Simulation summary

* zircon-type VLuO₄ (#141), +3% (001) biaxial strain: AM05 electron band mass 1.08 mₑ
* LuAu2 (Cmmm), on the lattice of UAu2: PBEsol calculated Eg 0.00 eV